beryllium nickel oxide BeNiO₃ (P6₃/mmc, #194), temperature: 600, bands: hse06, doping: 21 | Boltzmann transport at a constant relaxation time (r²SCAN's bands fitted to HSE06's, with spin-orbit coupling) | Seebeck coefficient at 600 K and a hole concentration of 10²¹ cm⁻³ in the constant relaxation time approximation: 194 μV/K | conductivity mass for p-type doping of 10²¹ cm⁻³ at 600 K: 3.26 m_e | Fermi surface complexity factor at a hole concentration of 10²¹ cm⁻³ and 600 K: 1.6 | peak thermoelectric power factor (PF) for holes at 600 K with a constant relaxation time of 10 fs: 32.3 μW/(cm K²) | maximum p-type power factor along the best axis at 600 K (τ = 10 fs): 47.0 μW/(cm K²) | p-type power factor anisotropy at 600 K (best-axis peak over worst-axis value at the same doping): 15.3
hafnium oxide (R3̄, #148), temperature: 600, bands: hse06, doping: 21 | Boltzmann transport at a constant relaxation time (r²SCAN's bands fitted to HSE06's, with spin-orbit coupling) | Seebeck coefficient at 600 K and a hole concentration of 10²¹ cm⁻³ in the constant relaxation time approximation: 223 μV/K | conductivity mass for p-type doping of 10²¹ cm⁻³ at 600 K: 4.06 m_e | Fermi surface complexity factor at a hole concentration of 10²¹ cm⁻³ and 600 K: 1.7 | peak thermoelectric power factor (PF) for holes at 600 K with a constant relaxation time of 10 fs: 34.4 μW/(cm K²) | maximum p-type power factor along the best axis at 600 K (τ = 10 fs): 46.0 μW/(cm K²) | p-type power factor anisotropy at 600 K (best-axis peak over worst-axis value at the same doping): 1.6
LiGeTe2 (P-1), temperature: 600, bands: hse06, doping: 21 | Boltzmann transport at a constant relaxation time (r²SCAN's bands fitted to HSE06's, with spin-orbit coupling) | Seebeck coefficient at 600 K and a hole concentration of 10²¹ cm⁻³ in the constant relaxation time approximation: 96 μV/K | conductivity mass for p-type doping of 10²¹ cm⁻³ at 600 K: 1.61 m_e | Fermi surface complexity factor at a hole concentration of 10²¹ cm⁻³ and 600 K: 1.1 | peak thermoelectric power factor (PF) for holes at 600 K with a constant relaxation time of 10 fs: 21.9 μW/(cm K²) | maximum p-type power factor along the best axis at 600 K (τ = 10 fs): 50.8 μW/(cm K²) | p-type power factor anisotropy at 600 K (best-axis peak over worst-axis value at the same doping): 8.1
diphosphorus triselenide (P2₁/c, #14), temperature: 600, bands: hse06, doping: 21 | Boltzmann transport at a constant relaxation time (r²SCAN's bands fitted to HSE06's, with spin-orbit coupling) | Seebeck coefficient at 600 K and a hole concentration of 10²¹ cm⁻³ in the constant relaxation time approximation: 150 μV/K | conductivity mass for p-type doping of 10²¹ cm⁻³ at 600 K: 2.88 m_e | Fermi surface complexity factor at a hole concentration of 10²¹ cm⁻³ and 600 K: 1.1 | peak thermoelectric power factor (PF) for holes at 600 K with a constant relaxation time of 10 fs: 22.7 μW/(cm K²) | maximum p-type power factor along the best axis at 600 K (τ = 10 fs): 39.1 μW/(cm K²) | p-type power factor anisotropy at 600 K (best-axis peak over worst-axis value at the same doping): 2.9
Sc₂O₂Se (I4/mmm, #139), temperature: 600, bands: hse06, doping: 21 | Boltzmann transport at a constant relaxation time (r²SCAN's bands fitted to HSE06's, with spin-orbit coupling) | Seebeck coefficient at 600 K and a hole concentration of 10²¹ cm⁻³ in the constant relaxation time approximation: 113 μV/K | conductivity mass for p-type doping of 10²¹ cm⁻³ at 600 K: 0.53 m_e | Fermi surface complexity factor at a hole concentration of 10²¹ cm⁻³ and 600 K: 7.8 | peak thermoelectric power factor (PF) for holes at 600 K with a constant relaxation time of 10 fs: 75.6 μW/(cm K²) | maximum p-type power factor along the best axis at 600 K (τ = 10 fs): 111.5 μW/(cm K²) | p-type power factor anisotropy at 600 K (best-axis peak over worst-axis value at the same doping): 28.7
TlCu2TaTe4 (Ama2), temperature: 600, bands: hse06, doping: 21 | Boltzmann transport at a constant relaxation time (r²SCAN's bands fitted to HSE06's, with spin-orbit coupling) | Seebeck coefficient at 600 K and a hole concentration of 10²¹ cm⁻³ in the constant relaxation time approximation: 77 μV/K | conductivity mass for p-type doping of 10²¹ cm⁻³ at 600 K: 1.35 m_e | Fermi surface complexity factor at a hole concentration of 10²¹ cm⁻³ and 600 K: 1.0 | peak thermoelectric power factor (PF) for holes at 600 K with a constant relaxation time of 10 fs: 16.2 μW/(cm K²) | maximum p-type power factor along the best axis at 600 K (τ = 10 fs): 27.5 μW/(cm K²) | p-type power factor anisotropy at 600 K (best-axis peak over worst-axis value at the same doping): 2.7
O3-NaRhO₂ (R3̄m, #166), temperature: 600, bands: hse06, doping: 21 | Boltzmann transport at a constant relaxation time (r²SCAN's bands fitted to HSE06's, with spin-orbit coupling) | Seebeck coefficient at 600 K and a hole concentration of 10²¹ cm⁻³ in the constant relaxation time approximation: 255 μV/K | conductivity mass for p-type doping of 10²¹ cm⁻³ at 600 K: 5.10 m_e | Fermi surface complexity factor at a hole concentration of 10²¹ cm⁻³ and 600 K: 1.8 | peak thermoelectric power factor (PF) for holes at 600 K with a constant relaxation time of 10 fs: 36.0 μW/(cm K²) | maximum p-type power factor along the best axis at 600 K (τ = 10 fs): 49.4 μW/(cm K²) | p-type power factor anisotropy at 600 K (best-axis peak over worst-axis value at the same doping): 5.1
Zr2FeNiSb2 (I-42d), temperature: 600, bands: hse06, doping: 21 | Boltzmann transport at a constant relaxation time (r²SCAN's bands fitted to HSE06's, with spin-orbit coupling) | Seebeck coefficient at 600 K and a hole concentration of 10²¹ cm⁻³ in the constant relaxation time approximation: 186 μV/K | conductivity mass for p-type doping of 10²¹ cm⁻³ at 600 K: 1.73 m_e | Fermi surface complexity factor at a hole concentration of 10²¹ cm⁻³ and 600 K: 3.8 | peak thermoelectric power factor (PF) for holes at 600 K with a constant relaxation time of 10 fs: 56.3 μW/(cm K²) | maximum p-type power factor along the best axis at 600 K (τ = 10 fs): 81.5 μW/(cm K²) | p-type power factor anisotropy at 600 K (best-axis peak over worst-axis value at the same doping): 13.6
copper(III) oxide (Fdd2, #43), temperature: 600, bands: hse06, doping: 21 | Boltzmann transport at a constant relaxation time (r²SCAN's bands fitted to HSE06's, with spin-orbit coupling) | Seebeck coefficient at 600 K and a hole concentration of 10²¹ cm⁻³ in the constant relaxation time approximation: 259 μV/K | conductivity mass for p-type doping of 10²¹ cm⁻³ at 600 K: 5.99 m_e | Fermi surface complexity factor at a hole concentration of 10²¹ cm⁻³ and 600 K: 1.5 | peak thermoelectric power factor (PF) for holes at 600 K with a constant relaxation time of 10 fs: 31.5 μW/(cm K²) | maximum p-type power factor along the best axis at 600 K (τ = 10 fs): 41.2 μW/(cm K²) | p-type power factor anisotropy at 600 K (best-axis peak over worst-axis value at the same doping): 1.9